At the DFT-r2SCAN level, AgHg2AlS4 (I-42m) shows a formation enthalpy of -0.55 eV atom⁻¹.